DFT results

Compound; Symmetry; System; Method; Remark; m_e* [m_e]; lab value
ScInAl₂O₆; R3; -1.5% uniaxial strain parallel to [0001]; WC; -; 0.40; -
rutile zinc difluoride; P4₂/mnm; -; r2SCAN; -; 0.45; -
wurtzite BP; P63mc; +1% biaxial strain in the (0001) plane; PBE; doubtful; 0.32; unstrained BP (zincblende, F-43m): electron mass = 0.67 m_e (300 K)
Sn2HfTiO6; Amm2; on the lattice of Pb2HfTiO6; mBJ; doubtful; 1.35; -